Computed values

Q: What does r²SCAN give for an ordered Na1.5Li0.5SnO3(131) slab in C2/m?
A: The ionization potential (IP) is 5.6 eV.

Q: What does r²SCAN give for Hf7RbN8 in P-6m2?
A: The magnetization M is 0.0 μ_B/atom.

Q: What does r²SCAN+rVV10 give for Y2Si2O7 (YDS) in C2/m?
A: The average surface energy of the equilibrium crystal shape is 1.09 J m⁻², the fractional area of the dominant set of symmetry-equivalent faces on the Wulff polyhedron is 35 %, the flatness of the equilibrium crystal shape is 1.57, the elongation of the equilibrium morphology is 1.12, the sphericity of the Wulff shape is 0.88 and the energy of formation for a particle 5 nanometres in size is -3.366 eV atom⁻¹.

Q: What does r²SCAN give for the (211) surface of Fe3Si in Pm-3m?
A: The work function φ is 4.5 eV.

Task: estimate the HSE06 with spin-orbit coupling where it matters, over all directions result for stillwellite-type BaBAsO5 (carriers: electrons).
Answer: m_e* 0.52 m0

Task: estimate the r²SCAN result for Li3Ti3Nb5Co8Si8 in Amm2.
Answer: formation energy per atom -0.6 eV atom⁻¹

Task: estimate the r²SCAN result for ZrO2 in P42/nmc.
Answer: self-trapping energy for holes 0.48 eV and hole polaron level depth (ε_pol − E_VBM) 1.83 eV

Task: estimate the r²SCAN result for Al2BiLaO6 in R3.
Answer: mass density 7.55 g/cm3, E_hull (compound itself excluded from the hull) 34 meV per atom and cohesion energy 5.98 eV atom⁻¹

Q: What does r²SCAN+rVV10 give for KTiO4H3 in R-3c?
A: The hole polaron level depth (ε_pol − E_VBM) is 2.88 eV, the self-trapping energy for holes is 1.10 eV and the STH level depth on oxygen is 2.88 eV.

Q: What does r²SCAN give for a NiWB(31-1) slab in C2/m (NM calculation)?
A: The surface energy σ is 3.3 J m⁻².

Q: What does r²SCAN give for Cs2NdTbTe4 in P2/c?
A: The incompressibility is 28 GPa.

Task: estimate the r²SCAN result for Ir7Er4Ge6 in Im-3m.
Answer: formation energy per atom -1.0 eV atom⁻¹

Q: What does r²SCAN give for ScZr2TlC2S2 in R-3m?
A: The atomic volume is 17 A^3/atom.

Q: What does r²SCAN give for HfGa3Se3S2 in P3m1?
A: The rigidity modulus is 16 GPa and the Young's modulus E is 40 GPa.

Q: What does r²SCAN give for HgCdGa3As3Se2 in Cc?
A: The incompressibility is 61 GPa.

Task: estimate the r²SCAN result for the neutral point defect Vac(O) in AlBiO3 in R-3.
Answer: ΔM_tot per vacancy 0.00 μB

Q: What does HSEsol give for BeZnSe2 in Pmn2_1?
A: The formation energy per atom is -0.9 eV atom⁻¹.

Q: What does r²SCAN give for Al3K3Cs6H4F14 in Immm?
A: The incompressibility is 37 GPa.

Q: What does r²SCAN give for HgTe2O5 in Pbcn?
A: The magnetization M is 0.0 μ_B/atom.

Task: estimate the HSE result for ordered PbZr0.75Ti0.25O3 in I4mm.
Answer: atomic volume 14 A^3/atom

Task: estimate the r²SCAN result for the neutral point defect Vac(N) in MoTiN2 in P6_3/mmc (N-rich chemical potentials).
Answer: defect formation enthalpy ΔH_f -0.3 eV

Q: What does r²SCAN give for TiMgN2 in R-3m?
A: The incompressibility is 218 GPa.

Task: estimate the HSEsol result for MgLiOF in P4/mmm.
Answer: computed minimum vertical gap between the valence and conduction bands 7.36 eV, mass density 3.20 g/cm3 and E_hull (compound itself excluded from the hull) 61 meV per atom

Task: estimate the r²SCAN+rVV10 result for a GdPb11SbTe17(210) slab in P1.
Answer: surface energy σ 0.4 J m⁻²